First-principles data

| crystal | symmetry | functional | remark | energy of mixing from ZrNiBi and ZrCoBi in the F-43m structure [meV/atom] |
|---|---|---|---|---|
| Zr2CoNiBi2 | P-4m2 | r2SCAN+rVV10 | doubtful | -0.880 |